Relaxed structures from a DFT study of Sn on In's site next to a vacancy of In in InGaAs2 (P-4m2)

They can include metastable forms and reference structures, such as a clean host or a free molecule. Learned potentials proposed many of the starting structures, and made any amorphous part.

A periodic cell (As128Ga64In62Sn, net moment 2 μB), relaxed in HSE06:
255
Lattice="-16.6389 0 11.8529 16.6389 0 11.8529 0 16.6389 -11.8529" pbc="T T T"
In 0.009 16.611 -11.828
As 0.046 14.534 -10.248
Ga -2.055 14.547 -8.899
As -2.078 16.627 -7.522
As 2.087 16.626 -7.514
In -0.001 8.326 -5.922
In -4.161 12.478 -5.925
In 0.008 12.488 -5.926
In 4.159 12.475 -5.923
In -4.163 16.628 -5.925
In 0 16.632 -5.925
In 8.318 16.632 -5.925
As -0.001 6.237 -4.331
As -4.178 10.403 -4.324
As -0.007 10.406 -4.327
As 4.159 10.402 -4.319
As -8.365 14.546 -4.301
As -4.183 14.552 -4.322
As -0.011 14.559 -4.32
As 4.159 14.557 -4.325
As 8.329 14.559 -4.32
Ga 2.077 6.24 -2.963
Ga -2.095 10.402 -2.962
Ga 2.074 10.4 -2.958
Ga 6.244 10.4 -2.958
Ga -6.274 14.541 -2.955
Ga -2.099 14.557 -2.958
Ga 2.077 14.561 -2.959
Ga 6.242 14.561 -2.959
As -2.09 8.319 -1.595
As 2.076 8.315 -1.591
As -6.355 12.475 -1.572
As -2.128 12.479 -1.587
As 2.066 12.48 -1.589
As 6.252 12.48 -1.589
As -10.43 16.598 -1.578
As -6.265 16.63 -1.593
In -4.165 4.158 0.005
In -0.01 4.151 0.002
In -4.174 8.319 -0.002
In -0.009 8.316 -0.002
In 4.159 8.3 0
In -8.536 12.481 -0.034
In -4.235 12.478 -0.003
In -0.029 12.479 -0.005
In 4.159 12.476 -0.003
In 8.348 12.479 -0.005
In -8.33 16.611 0.025
In -4.178 16.635 0
In 12.496 16.635 0
Sn -12.48 16.485 0.074
As -12.48 14.244 1.435
As 4.159 2.023 1.577
As -4.163 2.075 1.599
As -0.006 2.07 1.595
As -8.323 6.248 1.594
As -4.167 6.24 1.599
As -0.009 6.233 1.591
As 4.159 6.206 1.589
As 8.327 6.233 1.591
As -12.48 10.428 1.623
As -8.339 10.416 1.587
As -4.172 10.4 1.594
As -0.009 10.398 1.588
As 4.159 10.389 1.587
As 8.328 10.398 1.589
As 12.49 10.4 1.594
As -8.366 14.534 1.605
As -4.179 14.556 1.595
As -0.011 14.56 1.589
As 4.159 14.564 1.587
As 8.329 14.56 1.59
As 12.497 14.556 1.595
Ga -14.46 14.582 2.912
Ga -10.5 14.582 2.912
Ga 2.061 2.05 2.973
Ga -6.245 2.075 2.97
Ga -2.086 2.073 2.969
Ga -6.248 6.241 2.969
Ga -2.085 6.24 2.966
Ga 2.073 6.228 2.953
Ga 6.246 6.228 2.953
Ga 10.404 6.24 2.966
Ga -10.402 6.258 2.961
Ga -14.566 10.435 2.98
Ga -10.393 10.435 2.979
Ga -6.254 10.408 2.955
Ga -2.086 10.402 2.962
Ga 2.075 10.397 2.952
Ga 6.244 10.397 2.952
Ga 10.405 10.402 2.962
Ga -6.266 14.547 2.954
Ga -2.089 14.556 2.961
Ga 2.075 14.557 2.952
Ga 6.243 14.557 2.952
Ga 10.408 14.556 2.961
As 2.087 4.146 4.318
As 6.232 4.146 4.318
As -6.247 4.156 4.339
As -2.082 4.156 4.332
As -10.407 8.333 4.336
As -6.244 8.327 4.33
As -2.078 8.323 4.333
As 2.074 8.31 4.312
As 6.244 8.31 4.312
As 10.396 8.323 4.333
As -14.554 12.514 4.333
As -10.406 12.514 4.333
As -6.245 12.478 4.336
As -2.079 12.481 4.333
As 2.076 12.478 4.318
As 6.242 12.478 4.318
As 10.398 12.481 4.333
As 14.563 12.478 4.336
As -10.408 16.626 4.339
As -6.243 16.627 4.331
As -2.072 16.631 4.341
As 10.39 16.631 4.341
In 4.159 0.005 5.939
In -8.33 4.15 5.935
In -12.48 4.164 5.924
In -4.163 4.157 5.929
In 0.003 4.153 5.92
In 4.159 4.152 5.927
In 8.315 4.153 5.92
In 12.481 4.157 5.929
In -12.48 8.324 5.938
In -8.319 8.326 5.93
In -4.159 8.326 5.927
In 0.009 8.327 5.929
In 4.159 8.304 5.897
In 8.309 8.327 5.929
In 12.478 8.326 5.927
In -8.329 12.488 5.927
In -4.16 12.478 5.927
In 0.006 12.481 5.929
In 4.159 12.467 5.911
In 8.313 12.481 5.929
In -4.158 16.628 5.928
In 0.017 16.619 5.938
In 8.302 16.619 5.939
As -12.48 2.073 7.512
As -8.338 2.062 7.536
As -4.166 2.074 7.521
As -0.001 2.078 7.522
As 4.159 2.082 7.532
As 8.32 2.078 7.522
As 12.484 2.074 7.521
As -12.48 6.237 7.526
As -8.319 6.237 7.522
As -4.158 6.241 7.519
As 0.003 6.238 7.513
As 4.159 6.238 7.51
As 8.315 6.238 7.513
As 12.476 6.241 7.519
As -8.314 10.406 7.526
As -4.143 10.403 7.529
As 0.024 10.409 7.526
As 4.159 10.375 7.477
As 8.294 10.409 7.526
As -4.137 14.553 7.531
As 4.159 14.565 7.483
As 0.044 14.546 7.551
Ga -14.535 2.074 8.903
Ga -10.424 2.074 8.903
Ga -6.246 2.072 8.893
Ga -2.084 2.08 8.889
Ga 2.077 2.086 8.895
Ga 6.241 2.086 8.895
Ga 10.403 2.08 8.889
Ga -10.397 6.24 8.89
Ga -6.235 6.239 8.89
Ga -2.075 6.244 8.887
Ga 2.082 6.249 8.884
Ga 6.236 6.249 8.884
Ga 10.393 6.244 8.887
Ga 14.553 6.239 8.89
Ga -6.226 10.402 8.891
Ga -2.05 10.408 8.893
Ga 10.369 10.408 8.893
Ga 2.119 10.461 8.896
Ga 6.2 10.462 8.896
Ga 2.145 14.447 8.923
Ga 6.173 14.446 8.924
Ga -2.047 14.541 8.898
Ga -6.222 14.557 8.895
As 2.078 8.341 10.229
As 6.241 8.341 10.229
As -2.095 0.001 10.26
As 2.075 0.004 10.261
As 6.244 0.004 10.261
As 10.413 0.001 10.26
As -14.567 4.154 10.259
As -10.393 4.154 10.259
As -6.236 4.155 10.257
As -2.08 4.163 10.256
As 2.079 4.171 10.257
As 6.24 4.171 10.257
As 10.399 4.163 10.256
As 14.554 4.155 10.257
As -10.396 8.315 10.261
As -6.231 8.319 10.258
As -2.066 8.323 10.258
As 10.384 8.323 10.258
As -6.193 12.479 10.266
As -1.965 12.475 10.281
As -2.056 16.63 10.26
As 2.11 16.599 10.275
As 2.436 12.442 10.351
As 5.88 12.442 10.352
In -12.48 4.133 11.833
In 4.159 8.387 11.808
In -4.086 12.478 11.849
In 0.215 12.481 11.82
In -0.01 0.002 11.851
In 4.159 0.013 11.851
In 8.328 0.002 11.851
In -8.31 4.151 11.855
In -4.156 4.158 11.857
In -0.001 4.168 11.852
In 4.159 4.196 11.852
In 8.319 4.168 11.852
In -8.311 8.316 11.851
In -4.147 8.319 11.851
In 0.021 8.33 11.851
In 8.298 8.33 11.851
As -8.315 2.07 13.448
As -0.003 2.085 13.444
As 4.159 2.103 13.442
As 8.322 2.085 13.444
As 0.003 6.248 13.447
As 4.159 6.297 13.44
As 0.018 10.416 13.44
As -4.157 2.075 13.452
As -4.154 6.24 13.452
Ga -10.382 2.05 14.826
Ga -6.235 2.073 14.822
Ga -2.075 2.075 14.823
Ga 2.078 2.089 14.808
Ga 6.241 2.089 14.808
Ga -2.073 6.241 14.822
Ga 2.081 6.258 14.814
Ga -2.067 10.408 14.808
As 2.076 0.004 16.169
As 6.243 0.004 16.169
As -6.238 4.156 16.185
As -2.074 4.156 16.192
As 2.082 4.169 16.18
As 6.236 4.169 16.18
As -2.076 8.327 16.183
As 2.087 8.333 16.189
In 4.159 0.001 17.753
In 0.01 4.15 17.788
As 0.017 2.062 19.389
Ga -2.074 2.072 20.746

A periodic cell (As128Ga64In62Sn, charge -1, net moment 1 μB), relaxed in r2SCAN:
255
Lattice="-16.6121 0 11.8449 16.6121 0 11.8449 0 16.6121 -11.8449" pbc="T T T"
In 0.009 16.575 -11.814
As 0.027 14.487 -10.253
As -2.074 16.603 -7.525
As 2.082 16.592 -7.529
In -4.15 12.458 -5.925
In 0.008 12.467 -5.93
In -4.152 16.605 -5.924
In 0.005 16.606 -5.929
As 0.001 6.231 -4.328
As -4.155 10.383 -4.323
As 0.001 10.387 -4.325
As 4.152 10.384 -4.322
As -8.34 14.523 -4.29
As -4.161 14.533 -4.321
As -0.003 14.536 -4.319
As 4.152 14.533 -4.326
As 8.308 14.536 -4.319
Ga -2.08 6.232 -2.962
Ga 2.075 6.231 -2.963
Ga -2.08 10.385 -2.964
Ga 2.076 10.383 -2.961
Ga 6.229 10.383 -2.961
Ga -6.245 14.514 -2.962
Ga -2.084 14.534 -2.96
Ga 2.078 14.538 -2.962
Ga 6.227 14.538 -2.962
As -2.083 8.307 -1.598
As 2.074 8.304 -1.595
As -6.274 12.454 -1.587
As -2.095 12.459 -1.594
As 2.072 12.46 -1.596
As 6.233 12.46 -1.596
As -10.404 16.555 -1.586
As -6.255 16.601 -1.597
In -8.466 12.457 -0.108
In -0.008 4.148 0.005
In -4.158 4.152 0.002
In -8.332 8.328 0.003
In -4.169 8.307 -0.003
In -0.007 8.306 0.001
In 4.152 8.29 0.004
In -4.19 12.458 -0.005
In -0.013 12.459 -0.002
In 4.152 12.457 0.001
In 8.317 12.459 -0.002
In -8.317 16.575 0.031
In -4.172 16.607 -0.001
In 12.476 16.607 -0.002
Sn -12.46 16.441 0.061
As -12.46 14.2 1.433
As 4.152 2.013 1.575
As -4.157 2.072 1.601
As -0.007 2.068 1.596
As -8.311 6.238 1.596
As -4.161 6.229 1.601
As -0.005 6.227 1.6
As 4.152 6.198 1.597
As 8.31 6.227 1.599
As -8.313 10.418 1.579
As -4.161 10.383 1.598
As -0.005 10.383 1.598
As 4.152 10.374 1.599
As 8.309 10.383 1.598
As 12.466 10.383 1.598
As -12.46 10.508 1.565
As -8.334 14.487 1.592
As -4.166 14.533 1.6
As -0.005 14.535 1.599
As 4.152 14.541 1.598
As 8.31 14.535 1.599
As 12.471 14.533 1.599
Ga -14.525 10.429 2.933
Ga -10.395 10.429 2.933
Ga -6.251 10.389 2.946
Ga -14.449 14.543 2.89
Ga -10.471 14.543 2.89
Ga -6.26 14.526 2.945
Ga 14.564 14.526 2.945
Ga 2.059 2.046 2.968
Ga -6.235 2.07 2.969
Ga -2.081 2.072 2.967
Ga -6.241 6.229 2.966
Ga -2.084 6.232 2.965
Ga 2.072 6.226 2.962
Ga 6.232 6.226 2.962
Ga 10.388 6.232 2.964
Ga -10.389 6.251 2.954
Ga -2.084 10.384 2.961
Ga 2.072 10.383 2.964
Ga 6.232 10.383 2.964
Ga 10.389 10.384 2.96
Ga -2.086 14.533 2.96
Ga 2.074 14.53 2.963
Ga 6.231 14.53 2.963
Ga 10.391 14.533 2.96
As -6.237 4.148 4.332
As 2.085 4.139 4.312
As 6.22 4.14 4.311
As -2.079 4.152 4.326
As -10.392 8.33 4.309
As -6.234 8.31 4.319
As -2.075 8.308 4.326
As 2.079 8.302 4.322
As 6.226 8.302 4.322
As 10.38 8.308 4.326
As -14.534 12.488 4.316
As -10.386 12.488 4.317
As -6.234 12.458 4.323
As -2.076 12.461 4.325
As 2.077 12.458 4.328
As 6.227 12.458 4.328
As 10.381 12.461 4.325
As 14.538 12.458 4.323
As -10.39 16.592 4.316
As -6.233 16.603 4.32
As -2.069 16.606 4.334
As 10.373 16.606 4.334
In 4.152 0.003 5.92
In -12.46 4.148 5.925
In -8.318 4.141 5.933
In 0.005 4.15 5.919
In -4.156 4.151 5.927
In 4.152 4.155 5.928
In 8.3 4.15 5.919
In 12.46 4.151 5.927
In -16.606 8.315 5.913
In -12.46 8.312 5.916
In -8.314 8.315 5.914
In -4.157 8.31 5.92
In 0.005 8.32 5.93
In 4.152 8.329 5.934
In 8.3 8.32 5.93
In 12.462 8.31 5.92
In 4.152 12.444 5.941
In -12.46 12.456 5.911
In -8.316 12.467 5.915
In -4.157 12.459 5.92
In -0.001 12.46 5.933
In 8.306 12.46 5.933
In -8.312 16.606 5.916
In -4.156 16.605 5.921
In 0.013 16.586 5.94
In 4.152 16.575 5.936
In 8.292 16.586 5.94
As -12.46 2.061 7.519
As -8.325 2.057 7.538
As -4.16 2.071 7.523
As 0 2.073 7.519
As 4.152 2.076 7.525
As 8.304 2.073 7.519
As 12.464 2.071 7.523
As -12.46 6.23 7.519
As -8.309 6.231 7.517
As -4.151 6.231 7.521
As 0.005 6.23 7.515
As 4.152 6.235 7.517
As 8.299 6.23 7.515
As 12.456 6.232 7.521
As -8.308 10.387 7.52
As -4.153 10.383 7.522
As 0.012 10.39 7.53
As 4.153 10.379 7.539
As 8.293 10.39 7.53
As -4.147 14.533 7.524
As 4.153 14.516 7.542
As 0.033 14.523 7.555
Ga -14.513 2.06 8.906
Ga -10.407 2.059 8.906
Ga -6.238 2.066 8.89
Ga -2.079 2.076 8.884
Ga 2.076 2.083 8.888
Ga 6.229 2.083 8.888
Ga 10.383 2.076 8.884
Ga -10.383 6.231 8.882
Ga -6.228 6.232 8.883
Ga -2.07 6.237 8.884
Ga 10.374 6.238 8.884
Ga 2.079 6.253 8.889
Ga 6.225 6.253 8.89
Ga -6.228 10.385 8.881
Ga -2.066 10.394 8.877
Ga 10.371 10.394 8.877
Ga 2.077 10.509 8.941
Ga 6.228 10.509 8.942
Ga -6.224 14.534 8.885
Ga -2.062 14.514 8.883
Ga 2.106 14.353 8.964
Ga 6.199 14.353 8.964
As -2.087 0 10.249
As 2.073 0.003 10.249
As 6.231 0.003 10.249
As 10.392 0 10.249
As -14.543 4.148 10.247
As -10.377 4.148 10.247
As -6.229 4.151 10.245
As -2.075 4.155 10.245
As 2.076 4.165 10.245
As 6.228 4.165 10.245
As 10.379 4.155 10.245
As 14.533 4.151 10.245
As -10.382 8.304 10.25
As -6.225 8.307 10.247
As -2.062 8.312 10.246
As 2.073 8.342 10.22
As 6.231 8.342 10.22
As 10.367 8.312 10.246
As -2.053 16.601 10.247
As -6.212 12.459 10.25
As -2.033 12.455 10.258
As 2.096 16.555 10.259
As 2.417 12.419 10.446
As 5.887 12.419 10.446
In 0.159 12.457 11.737
In -0.007 0 11.846
In 4.152 0.013 11.847
In 8.312 0 11.846
In -12.46 4.125 11.827
In -8.3 4.148 11.849
In -4.149 4.152 11.847
In 0.003 4.159 11.847
In 4.152 4.197 11.845
In 8.302 4.159 11.847
In -8.301 8.306 11.846
In -4.139 8.307 11.842
In 0.024 8.328 11.848
In 4.152 8.42 11.809
In -4.118 12.458 11.84
As -8.301 2.068 13.441
As -4.151 2.072 13.446
As 0 2.079 13.445
As 4.152 2.102 13.44
As 8.304 2.078 13.445
As -4.147 6.229 13.446
As 0.003 6.238 13.441
As 4.152 6.302 13.426
As 0.006 10.418 13.423
Ga -10.367 2.046 14.812
Ga -6.227 2.072 14.812
Ga -2.073 2.07 14.813
Ga 2.078 2.08 14.808
Ga 6.226 2.08 14.808
Ga -2.067 6.229 14.811
Ga 2.082 6.251 14.799
Ga -2.057 10.389 14.791
As 2.08 -0.001 16.171
As 6.225 -0.001 16.171
As -2.07 4.148 16.177
As -6.229 4.152 16.171
As 2.08 4.163 16.165
As 6.224 4.163 16.165
As -2.073 8.31 16.164
As 2.085 8.33 16.153
In 0.011 4.141 17.778
As 0.018 2.058 19.383
Ga -2.07 2.067 20.735

A periodic cell (As128Ga64In62Sn, charge -1, net moment 1 μB), relaxed in HSE06:
255
Lattice="-16.6389 0 11.8529 16.6389 0 11.8529 0 16.6389 -11.8529" pbc="T T T"
As 0.053 14.588 -10.249
Ga -2.046 14.574 -8.902
As 2.096 16.637 -7.547
In -4.16 12.491 -5.925
In 0.009 12.488 -5.929
In 4.16 12.474 -5.915
In 0.032 16.633 -5.945
In 4.16 16.635 -5.943
In 8.287 16.633 -5.945
As 0.01 6.235 -4.33
As -4.165 10.406 -4.332
As 0.001 10.402 -4.332
As 4.16 10.396 -4.321
As -8.36 14.567 -4.305
As -4.181 14.568 -4.322
As -0.006 14.564 -4.327
As 4.16 14.562 -4.327
As 8.326 14.564 -4.327
Ga -6.246 10.409 -2.959
Ga -2.082 10.398 -2.963
Ga 2.078 10.388 -2.954
Ga 6.241 10.388 -2.954
Ga -6.273 14.581 -2.953
Ga -2.093 14.563 -2.963
Ga 2.078 14.555 -2.962
Ga 6.241 14.555 -2.962
Ga -10.462 14.667 -2.933
As -2.077 8.316 -1.597
As 2.082 8.305 -1.593
As -6.265 12.489 -1.591
As -2.093 12.48 -1.594
As 2.076 12.473 -1.592
As 6.243 12.473 -1.592
In 0.035 4.135 -0.005
In -4.144 4.157 -0.002
In -8.31 8.329 0.004
In -4.154 8.32 0.004
In 0.003 8.303 0.003
In 4.16 8.271 0.009
In -8.335 12.512 0.025
In -4.177 12.485 0.001
In -0.009 12.475 -0.002
In 4.16 12.463 0.001
In 8.328 12.475 -0.002
Sn -12.48 12.604 0.086
As -12.479 14.865 1.393
As -4.137 2.079 1.596
As 0.063 2.073 1.607
As -8.311 6.244 1.591
As -4.151 6.238 1.599
As 0.012 6.224 1.595
As 4.16 6.179 1.585
As 8.308 6.224 1.595
As -12.479 10.426 1.581
As -8.316 10.411 1.596
As -4.158 10.404 1.599
As -0.003 10.393 1.591
As 4.16 10.375 1.588
As 8.322 10.393 1.591
As 12.478 10.404 1.599
As -8.372 14.588 1.604
As -4.18 14.565 1.595
As -0.01 14.559 1.589
As 4.16 14.555 1.587
As 8.33 14.559 1.589
As 12.5 14.565 1.595
Ga -2.037 2.072 2.943
Ga 2.221 2.087 2.906
Ga 6.098 2.087 2.906
Ga -14.443 14.558 2.907
Ga -10.515 14.558 2.907
Ga -6.226 2.077 2.96
Ga -10.392 6.248 2.956
Ga -6.233 6.238 2.967
Ga -2.064 6.235 2.965
Ga 2.096 6.225 2.969
Ga 6.223 6.225 2.969
Ga 10.383 6.235 2.965
Ga -14.575 10.428 2.977
Ga -10.384 10.428 2.977
Ga -6.237 10.407 2.971
Ga -2.075 10.402 2.969
Ga 2.079 10.393 2.957
Ga 6.24 10.393 2.957
Ga 10.395 10.402 2.969
Ga 14.556 10.407 2.971
Ga -6.273 14.574 2.951
Ga -2.091 14.564 2.961
Ga 2.076 14.564 2.954
Ga 6.244 14.564 2.954
Ga 10.41 14.564 2.961
As -2.067 0.004 4.333
As 2.09 4.148 4.33
As 6.229 4.148 4.33
As -6.241 4.155 4.335
As -2.071 4.151 4.329
As -10.406 8.33 4.322
As -6.24 8.321 4.335
As -2.073 8.321 4.337
As 2.081 8.318 4.33
As 6.239 8.318 4.33
As 10.392 8.321 4.337
As -14.547 12.5 4.33
As -10.412 12.5 4.33
As -6.245 12.492 4.331
As -2.074 12.486 4.339
As 2.075 12.478 4.316
As 6.245 12.478 4.316
As 10.394 12.487 4.339
As 14.564 12.492 4.331
As -10.415 16.637 4.306
In -8.325 0 5.935
In -4.152 0.002 5.923
In -8.328 4.149 5.935
In -4.154 4.152 5.924
In 0.014 4.153 5.919
In 4.16 4.164 5.928
In 8.305 4.153 5.919
In -16.633 8.318 5.928
In -12.479 8.32 5.933
In -8.325 8.318 5.928
In -4.156 8.321 5.929
In 0.01 8.328 5.936
In 4.16 8.315 5.925
In 8.309 8.328 5.936
In 12.476 8.321 5.929
In -8.328 12.488 5.924
In -4.16 12.491 5.928
In 0.014 12.496 5.937
In 4.16 12.476 5.9
In 8.306 12.496 5.937
As -12.48 2.103 7.485
As -8.35 2.071 7.536
As -4.176 2.075 7.529
As -0.003 2.072 7.519
As 4.16 2.076 7.52
As 8.322 2.072 7.519
As 12.496 2.075 7.529
As -12.479 6.238 7.518
As -8.33 6.235 7.523
As -4.161 6.236 7.519
As -0.001 6.238 7.52
As 4.16 6.242 7.53
As 8.321 6.238 7.52
As 12.481 6.236 7.519
As -8.321 10.402 7.521
As -4.155 10.405 7.521
As 0.015 10.415 7.536
As 4.16 10.404 7.514
As 8.304 10.415 7.536
As 4.159 14.547 7.48
As -4.138 14.568 7.531
As 0.04 14.567 7.548
Ga -14.514 2.027 8.92
Ga -10.445 2.029 8.919
Ga -6.27 2.072 8.895
Ga -2.089 2.076 8.885
Ga 2.08 2.078 8.885
Ga 6.24 2.078 8.885
Ga 10.408 2.076 8.885
Ga -14.549 6.209 8.907
Ga -10.409 6.209 8.907
Ga -6.246 6.232 8.888
Ga -2.082 6.24 8.889
Ga 2.077 6.239 8.889
Ga 6.242 6.239 8.889
Ga 10.401 6.24 8.889
Ga 14.565 6.232 8.888
Ga -6.238 10.398 8.89
Ga -2.074 10.41 8.894
Ga 2.102 10.405 8.904
Ga 6.217 10.405 8.904
Ga -6.226 14.563 8.89
Ga -2.046 14.581 8.9
Ga 2.142 14.669 8.921
As -14.192 0.022 10.347
As -10.762 0.022 10.345
As -6.365 0.006 10.286
As -2.128 0.001 10.265
As 2.067 -0.001 10.261
As 6.252 -0.001 10.261
As 10.448 0.001 10.265
As -14.518 4.135 10.267
As -10.441 4.136 10.268
As -6.258 4.156 10.261
As -2.09 4.159 10.257
As 2.076 4.161 10.259
As 6.243 4.161 10.259
As 10.409 4.159 10.257
As 14.578 4.156 10.261
As -10.402 8.305 10.26
As -6.242 8.316 10.256
As -2.085 8.324 10.258
As 2.071 8.322 10.26
As 6.248 8.322 10.26
As 10.404 8.324 10.258
As -6.226 12.48 10.259
As -2.054 12.49 10.262
As 2.114 12.511 10.274
As 6.205 12.511 10.275
In -16.406 0.016 11.831
In -8.551 0.016 11.833
In -4.239 0.004 11.847
In -0.028 0 11.846
In 4.16 0 11.848
In 8.348 0 11.846
In 12.558 0.004 11.846
In -8.354 4.136 11.848
In -0.008 4.162 11.849
In 8.328 4.162 11.849
In 4.16 8.329 11.832
In -4.176 4.157 11.851
In 4.16 4.171 11.851
In -8.323 8.303 11.856
In -4.165 8.32 11.857
In -0.01 8.329 11.857
In -4.142 12.485 11.854
In 0.015 12.512 11.878
In -12.479 3.979 11.953
As -12.479 1.738 13.289
As -4.182 2.079 13.449
As -0.012 2.081 13.442
As 4.16 2.085 13.442
As 8.331 2.081 13.442
As -0.009 6.244 13.444
As 4.16 6.26 13.445
As -0.004 10.411 13.449
As -8.382 2.074 13.46
As -4.168 6.238 13.452
Ga -6.283 2.072 14.797
Ga -2.093 2.077 14.813
Ga 2.074 2.082 14.808
Ga 6.246 2.082 14.807
Ga -2.087 6.238 14.82
Ga 2.072 6.248 14.809
As -6.252 0.004 16.186
As -2.08 -0.001 16.188
As 2.077 0.003 16.175
As 6.243 0.003 16.175
As 10.399 -0.001 16.188
As -6.248 4.151 16.182
As -2.078 4.155 16.188
As 2.074 4.168 16.169
As 6.245 4.168 16.169
As -2.079 8.321 16.188
As 2.087 8.33 16.175
In -4.167 0.002 17.776
In 0.005 0 17.788
In 4.16 0.012 17.771
In 0.008 4.149 17.788
In -4.165 4.152 17.777
In 4.16 4.172 17.757
As 0.03 2.071 19.389
Ga -2.05 2.071 20.747
As -1.955 0.006 22.139
